| Crystal | Symmetry | Case | Method | Remark | net spin magnetisation per cell [μ_B] | Largest single-site spin moment (m_max) [μ_B] |
|---|---|---|---|---|---|---|
| SnSSe | C2 | Al substituting for Sn (next to 2 S and 4 Se), 1 in 8 | PBE | doubtful | 0.000 | 0.000 |
| MgCdZnO3 | P3m1 | N substituting for O (next to 3 Cd and 1 Mg), 1 in 18 | LDA | - | 1.04 | 0.719 |
| ScAl3O6 | R3 | nitrogen on the oxygen site (site 1 of 2), 1 in 24 | PBEsol | - | 1 | 0.547 |
| Y2Sc2AlN5 | R3m | carbon on the nitrogen site (next to 3 Al and 3 Y), 20% C | PBEsol | doubtful | 0.337 | 0.138 |
| CdZnTe2 | P3m1 | Tl substituting for Cd, 1 in 9 | PBE | doubtful | 0.396 | 0.057 |
| InGaO3 | R-3 | cadmium on the gallium site, 1 in 8 | PBE | - | 0.999 | 0.100 |
| ZrSi2N4 | Pm | O substituting for N (site 3 of 8), 12.5% O | r2SCAN+rVV10 | doubtful | 0.250 | 0.040 |
| ilmenite-type LiAsO3 | R-3 | N substituting for O, 1 in 24 | LDA | - | 1 | 0.817 |
| W2Se3Te | P3m1 | neutral vacancy on the tungsten sublattice (next to 6 Se), 24-atom cell | LDA | doubtful | 0.431 | 0.048 |
| open-framework Si (Si24) | Cmcm | neutral vacancy (site 1 of 3), 36-atom cell | r2SCAN | doubtful: the moment doesn't fit the electron count, so bands are partly filled on this k-mesh | 1.558 | 0.229 |
| GaAlInN3 | P3m1 | carbon on the nitrogen site (next to 3 Ga and 3 In), 16.7% C | PBEsol | doubtful | 0.210 | 0.086 |
| Zr2GeSiS2 | P-4m2 | neutral vacancy on the zirconium sublattice, 24-atom cell | PBE | doubtful | 0.221 | 0.012 |
| Al4TeSeS2 | P3m1 | zinc on the aluminum site (site 3 of 4), 1 in 16 | HSE06 | doubtful | 0.000 | 0.000 |
| InAl4Sb5 | Cm | S substituting for Sb (site 5 of 5), 1 in 15 | PBE | doubtful | 0.096 | 0.016 |
| Bi2FeAlO6 | R3 | Mg substituting for Al, 1 in 4 | PBEsol | - | 19 | 3.941 |
| SnSiO4 | P2 | N substituting for O (site 5 of 6), 8.33% N | PBEsol | - | 1 | 0.488 |
| Mg3SSeTe | P3m1 | antimony on the magnesium site (next to 1 S and 3 Se), 1 in 12 | revPBE | doubtful: the moment doesn't fit the electron count, so bands are partly filled on this k-mesh | 0.778 | 0.208 |
| WMoSe4 | P-6m2 | neutral vacancy on the tungsten sublattice, 24-atom cell | PBE | doubtful: the moment doesn't fit the electron count, so bands are partly filled on this k-mesh | 0.750 | 0.136 |
| Ga2SeS | P-6m2 | silicon on the gallium site (next to 1 Ga and 3 Se), 1 in 16 | LDA | doubtful | 0.001 | 0.000 |
| GeSi3O8 | Cmmm | N substituting for O (site 3 of 3), 12.5% N | PBEsol | - | 1 | 0.553 |
| Ge7Si | P3m1 | phosphorus on the silicon site, 1 in 4 | LDA | doubtful | 0.000 | 0.000 |
| MgZnSi2O6 | R3 | Ga substituting for Si (site 2 of 2), 25% Ga | LAK | - | 1 | 0.136 |
| CdZn2S3 | I-4m2 | arsenic on the sulfur site (next to 2 Cd and 2 Zn), 1 in 15 | r2SCAN | - | 1 | 0.253 |
| WO3 | P4/mmm | neutral W interstitial, under -1% of biaxial strain in the (001) plane, 32-atom cell | PBE | doubtful: the moment doesn't fit the electron count, so bands are partly filled on this k-mesh | 2.965 | 1.824 |
| delafossite AgInO2 | R-3m | neutral F interstitial, 28-atom cell | PBE+D3(BJ) | doubtful: the moment doesn't fit the electron count, so bands are partly filled on this k-mesh | 0.880 | 0.112 |
| GaAl6BP8 | P-42m | neutral vacancy on the aluminum sublattice (site 2 of 3), 32-atom cell | PBE | doubtful: the moment doesn't fit the electron count, so bands are partly filled on this k-mesh | 0.876 | 0.072 |
| MgGeN2 | P3m1 | gallium on the germanium site, under -0.5% of biaxial strain in the (0001) plane (on the ordered crystal's own axes), 1 in 9 | LAK | doubtful | 1 | 0.287 |
| InAl3O6 | Cm | N substituting for O (site 4 of 6), 8.33% N | mBJ | - | 1 | 0.551 |
| cubic double perovskite Ba2MgReO6 | - | neutral vacancy on the barium sublattice, 30-atom cell | WC | - | 0.002 | 0.001 |
| K4IrO4 | I4/m | neutral vacancy on the oxygen sublattice, 36-atom cell | PBEsol | - | 8 | 1.014 |
| orthorhombic YNiO3 perovskite | - | neutral vacancy on the oxygen sublattice (4-fold site), 40-atom cell | r2SCAN | doubtful: the moment doesn't fit the electron count, so bands are partly filled on this k-mesh | 8.134 | 1.203 |
| Li2NiW2O8 | P-1 | neutral vacancy on the tungsten sublattice, 26-atom cell | PBE | - | 4 | 0.805 |